First-principles data

Compound & System & Functional & Remark & Δz of Cl from the topmost clean-surface atoms (positive outward) [Å] & Shortest Cl–Si distance [Å] & Shortest Cl–Pt distance [Å] & Bader net atomic charge Q(Cl) [e] \\
\hline
TS geometry for migration of atomic chlorine into the PtSi(011) surface terminated by Si & axes b < a < c, 1.3 Cl atoms/nm², between its most stable site on the surface and that 2.37 to 4.73 Å deep & rev-vdW-DF2 & the saddle leads to a state with a displaced host atom & -2.49 & 2.19 & 2.48 & -0.62 \\